DFT results

crystal; case; theory; remark; result
amorphous In-Ga-Zn-O (In:Ga:Zn = 1:4:1); O atom (bonded to 2 Ga and 2 Zn at 1.87 to 2.23 Å), non-defective cell, melt-quench realization 6; DFT-r2SCAN; "such values missed their lab check; a learned potential made the glass"; "¹⁷O quadrupolar coupling constant C_Q 4.10 MHz; electric field gradient asymmetry parameter 0.40"
a-InGaZnO4 (cooling rate 270 K/ps); "O atom (bonded to 3 In and 1 Ga; 3.84 Å from the defect) at interstitial H (charge +1; as a hydroxyl; nearest metals Ga at 2.4 Å, Zn at 2.5 Å, Ga at 3.2 Å, Ga at 3.3 Å and In at 3.4 Å)"; HSE06 on r2SCAN geometries; "such values missed their lab check; a learned potential made the glass"; ¹⁷O quadrupolar coupling constant C_Q -2.24 MHz
amorphous gallium-zinc oxide (5:1 Ga:Zn); "O atom (bonded to 3 Ga; 3.73 Å from the defect) at interstitial H (charge -1; as a hydroxyl; nearest metals Zn at 2.2 Å, Ga at 2.6 Å, Ga at 2.7 Å, Ga at 2.8 Å and Ga at 2.9 Å)"; HSE06 on r2SCAN geometries; "such values missed their lab check; a learned potential made the glass; metals trap two of the electrons; includes a lasting rearrangement of the glass"; ¹⁷O quadrupolar coupling constant C_Q 6.29 MHz
amorphous indium-zinc oxide (1:5 In:Zn); "O atom (bonded to 4 Zn; 3.09 Å from the defect) at interstitial H (charge -1; as H on metal; nearest metals Zn at 1.6 Å, Zn at 1.7 Å, Zn at 2.9 Å, Zn at 3.2 Å and Zn at 3.2 Å)"; LAK on r2SCAN geometries; "such values missed their lab check; a learned potential made the glass; usually not the lowest form at this charge; includes a lasting rearrangement of the glass"; ¹⁷O quadrupolar coupling constant C_Q 2.68 MHz
amorphous In-Ga-Zn-O (In:Ga:Zn = 1:2:1); "O atom (bonded to 2 Ga and 1 Zn; 3.52 Å from the defect) at an O vacancy (charge +2; the missing O was bonded to 1 In and 3 Ga; nearest metals In at 2.0 Å, Ga at 2.3 Å, Ga at 2.3 Å, Ga at 2.6 Å and Ga at 3.4 Å)"; HSE06 on r2SCAN geometries; "such values missed their lab check; a learned potential made the glass; includes a lasting rearrangement of the glass"; ¹⁷O quadrupolar coupling constant C_Q 5.61 MHz
amorphous gallium-zinc oxide (2:1 Ga:Zn); O atom (bonded to 2 Ga and 1 Zn at 1.80 to 2.17 Å), non-defective cell, melt-quench realization 5; HSE06 on r2SCAN geometries; "such values missed their lab check; a learned potential made the glass"; ¹⁷O quadrupolar coupling constant C_Q 4.13 MHz
amorphous In-Zn oxide (In:Zn = 1:2); "O atom (bonded to 2 In and 2 Zn; 3.68 Å from the defect) at interstitial H (charge -1; as a hydroxyl; nearest metals Zn at 2.2 Å, Zn at 2.4 Å, Zn at 2.5 Å, Zn at 2.5 Å and Zn at 2.6 Å)"; HSE06 on r2SCAN geometries; "such values missed their lab check; a learned potential made the glass; it may ionize in a larger cell; metals trap two of the electrons, and in HSE06 such forms are almost never as stable as charge +1; includes a lasting rearrangement of the glass"; ¹⁷O quadrupolar coupling constant C_Q -1.86 MHz
amorphous indium-zinc oxide (2:1 In:Zn); "O atom (bonded to 3 In and 1 Zn; 3.46 Å from the defect) at an O vacancy holding two H (charge +2; as one H on metal and a hydroxyl; the missing O was bonded to 4 In; nearest metals In at 2.1 Å, In at 2.3 Å, In at 2.3 Å, In at 2.7 Å and Zn at 3.7 Å)"; HSE06 on r2SCAN geometries; "such values missed their lab check; a learned potential made the glass"; ¹⁷O quadrupolar coupling constant C_Q 1.81 MHz
amorphous indium-gallium oxide (1:2 In:Ga); "O atom (bonded to 2 In and 2 Ga; 3.04 Å from the defect) at an O vacancy (charge 0; the missing O was bonded to 1 In and 2 Ga; nearest metals Ga at 1.5 Å, In at 1.5 Å, Ga at 2.5 Å, Ga at 3.3 Å and In at 3.4 Å)"; LAK on r2SCAN geometries; "such values missed their lab check; a learned potential made the glass"; ¹⁷O quadrupolar coupling constant C_Q -1.42 MHz
amorphous In-Ga oxide (In:Ga = 1:5); O atom (bonded to 1 In and 3 Ga at 1.90 to 2.26 Å), defect-free, quenched sample 7; HSE06 on r2SCAN geometries; "such values missed their lab check; a learned potential made the glass; the sign means little, as η is near 1"; ¹⁷O quadrupolar coupling constant C_Q 2.56 MHz
non-crystalline In2O3; "O atom (bonded to 4 In; to 3 In without the defect; 3.92 Å from the defect) at interstitial H (charge -1; as a hydroxyl; nearest metals In at 2.5 Å, In at 2.6 Å, In at 2.6 Å, In at 2.7 Å and In at 3.0 Å)"; HSE06 on r2SCAN geometries; "such values missed their lab check; a learned potential made the glass; it may ionize in a larger cell; metals trap two of the electrons, and in HSE06 such forms are almost never as stable as charge +1; includes a lasting rearrangement of the glass"; ¹⁷O quadrupolar coupling constant C_Q 2.92 MHz
amorphous Ga-Zn oxide (Ga:Zn = 1:1); "O atom (bonded to 1 Ga and 2 Zn; 2.94 Å from the defect) at an O vacancy holding one H (charge +1; as H on metal; the missing O was bonded to 1 Ga and 2 Zn; nearest metals Ga at 1.7 Å, Zn at 2.0 Å, Zn at 2.2 Å, Zn at 2.9 Å and Zn at 3.8 Å)"; HSE06 on r2SCAN geometries; "such values missed their lab check; a learned potential made the glass"; ¹⁷O quadrupolar coupling constant C_Q 5.13 MHz
amorphous In-Ga-Zn-O (In:Ga:Zn = 2:1:3); "O atom (bonded to 2 In, 1 Ga and 1 Zn; 3.42 Å from the defect) at an O vacancy (charge +2; the missing O was bonded to 3 In and 1 Zn; nearest metals Zn at 2.1 Å, In at 2.2 Å, In at 2.4 Å, In at 2.6 Å and In at 3.5 Å)"; HSE06 on r2SCAN geometries; "such values missed their lab check; a learned potential made the glass; includes a lasting rearrangement of the glass"; ¹⁷O quadrupolar coupling constant C_Q -2.54 MHz
amorphous In-Ga-Zn oxide (In:Ga:Zn = 1:3:2); "O atom (bonded to 2 Ga and 1 Zn; 3.06 Å from the defect) at interstitial H (charge -1; as H on metal; nearest metals Ga at 1.6 Å, Zn at 2.3 Å, Zn at 2.4 Å, Ga at 2.7 Å and Zn at 3.1 Å)"; DFT-r2SCAN; "such values missed their lab check; a learned potential made the glass; usually not the lowest form at this charge; the sign means little, as η is near 1"; "¹⁷O quadrupolar coupling constant C_Q 4.43 MHz; electric field gradient asymmetry parameter 0.96"
non-crystalline Ga2O3; O atom (bonded to 4 Ga at 1.85 to 2.16 Å), non-defective cell, melt-quench realization 6; HSE06 on r2SCAN geometries; "such values missed their lab check; a learned potential made the glass"; ¹⁷O quadrupolar coupling constant C_Q 2.11 MHz
amorphous In-Ga-Zn-O (In:Ga:Zn = 2:3:1); O atom (bonded to 2 In and 1 Ga at 1.83 to 2.21 Å), non-defective cell, melt-quench realization 3; DFT-r2SCAN; "such values missed their lab check; a learned potential made the glass"; "¹⁷O quadrupolar coupling constant C_Q -4.04 MHz; electric field gradient asymmetry parameter 0.73"
amorphous In-Ga-Zn-O (In:Ga:Zn = 1:1:4); "O atom (bonded to 2 In and 2 Zn; 3.45 Å from the defect) at an O vacancy (charge +2; the missing O was bonded to 2 In and 2 Zn; nearest metals Zn at 2.2 Å, Zn at 2.2 Å, Ga at 2.7 Å, In at 2.8 Å and In at 2.9 Å)"; DFT-r2SCAN; "such values missed their lab check; a learned potential made the glass"; "¹⁷O quadrupolar coupling constant C_Q -2.78 MHz; electric field gradient asymmetry parameter 0.35"
amorphous In-Ga oxide (In:Ga = 2:1); O atom (bonded to 2 In and 1 Ga at 1.82 to 2.14 Å), defect-free, quenched sample 5; HSE06 on r2SCAN geometries; "such values missed their lab check; a learned potential made the glass"; ¹⁷O quadrupolar coupling constant C_Q 5.18 MHz
amorphous indium-gallium oxide (1:1 In:Ga); "O atom (bonded to 4 In; 3.12 Å from the defect) at an O vacancy holding one H (charge +1; as H on metal; the missing O was bonded to 2 In and 1 Ga; nearest metals Ga at 1.7 Å, In at 2.2 Å, In at 2.3 Å, In at 3.6 Å and In at 3.7 Å)"; LAK on r2SCAN geometries; "such values missed their lab check; a learned potential made the glass"; ¹⁷O quadrupolar coupling constant C_Q -1.72 MHz
amorphous gallium-zinc oxide (1:2 Ga:Zn); "O atom (bonded to 3 Ga; 3.73 Å from the defect) at interstitial H (charge +1; as a hydroxyl; nearest metals Ga at 2.5 Å, Zn at 2.5 Å, Zn at 2.8 Å, Ga at 3.0 Å and Zn at 3.3 Å)"; HSE06 on r2SCAN geometries; "such values missed their lab check; a learned potential made the glass; includes a lasting rearrangement of the glass"; ¹⁷O quadrupolar coupling constant C_Q 6.33 MHz
amorphous In-Ga-Zn oxide (In:Ga:Zn = 5:1:6); "O atom (of a hydroxyl; neighbours In at 2.12 Å (which has 5 O), In at 2.14 Å (5 O), In at 2.63 Å (6 O); H at 0.991 Å; 0.99 Å from the defect) at interstitial H (charge +1; as a hydroxyl; nearest metals Ga at 2.6 Å, In at 2.7 Å, In at 2.8 Å, In at 2.9 Å and Zn at 3.3 Å)"; LAK on r2SCAN geometries; "such values missed their lab check; a learned potential made the glass; the sign means little, as η is near 1"; "¹⁷O quadrupolar coupling constant C_Q -5.79 MHz; electric field gradient asymmetry parameter 0.84"
amorphous In-Ga-Zn oxide (In:Ga:Zn = 3:1:2); "O atom (bonded to 1 In, 1 Ga and 1 Zn; 3.32 Å from the defect) at an O vacancy (charge 0; the missing O was bonded to 1 In and 2 Zn; nearest metals Zn at 1.7 Å, Zn at 1.8 Å, In at 1.8 Å, In at 3.2 Å and Ga at 3.5 Å)"; HSE06 on r2SCAN geometries; "such values missed their lab check; a learned potential made the glass"; ¹⁷O quadrupolar coupling constant C_Q 2.93 MHz
amorphous indium-gallium oxide (3:1 In:Ga); "O atom (bonded to 2 In and 1 Ga; 2.65 Å from the defect) at an O vacancy holding two H (charge 0; as two H on metals; the missing O was bonded to 2 In and 2 Ga; nearest metals Ga at 1.8 Å, In at 2.3 Å, Ga at 2.5 Å, In at 2.6 Å and Ga at 3.5 Å)"; LAK on r2SCAN geometries; "such values missed their lab check; a learned potential made the glass"; ¹⁷O quadrupolar coupling constant C_Q 5.52 MHz
amorphous In-Ga-Zn-O (In:Ga:Zn = 2:1:2); "O atom (bonded to 1 In, 2 Ga and 1 Zn; 2.82 Å from the defect) at an O vacancy (charge 0; the missing O was bonded to 2 In and 1 Zn; nearest metals In at 1.9 Å, Zn at 2.3 Å, Zn at 2.6 Å, In at 2.7 Å and Zn at 3.2 Å)"; LAK on r2SCAN geometries; "such values missed their lab check; a learned potential made the glass; it may ionize in a larger cell"; ¹⁷O quadrupolar coupling constant C_Q 2.07 MHz